## CrB-type scandium monosilicide
r2SCAN results
net magnetic moment: 0.00 μB per atom

## Sc2C (discandium carbide) [#164]
r2SCAN results
net magnetic moment: 0.00 μB per atom

## Na2HfO3 (sodium hafnate) [#62]
r2SCAN results
net magnetic moment: 0.00 μB per atom

## Ni3Sn [P63/mmc]
OFR2 results
net magnetic moment: 0.00 μB per atom

## D019 ZrNi3
r2SCAN results
net magnetic moment: 0.00 μB per atom

## Cu2AlBSe4 [I-4]
r2SCAN results
net magnetic moment: 0.00 μB per atom

## HfTiC2 [#166]
r2SCAN results
net magnetic moment: 0.00 μB per atom

## Sr2MgTeO6 [#12]
r2SCAN results
net magnetic moment: 0.00 μB per atom

## CaC2 (calcium dicarbide) [#139]
r2SCAN+rVV10 results
net magnetic moment: 0.00 μB per atom

## Mo2NiP [#12]
r2SCAN results
net magnetic moment: 0.00 μB per atom

## Ti7Al [#187]
r2SCAN results
net magnetic moment: 0.00 μB per atom

## Ti2Ni3Zn [P-3m1]
r2SCAN results
remark: the magnetic order is undecided
net magnetic moment: 0.00 μB per atom

## Y2Zn2Te [#187]
r2SCAN results
net magnetic moment: 0.00 μB per atom

## TiMo [Pm-3m]
r2SCAN results
net magnetic moment: 0.00 μB per atom

## Y3ZrN4 [Cmmm]
r2SCAN results
net magnetic moment: 0.00 μB per atom

## epsilon-Au3In
r2SCAN results
net magnetic moment: 0.00 μB per atom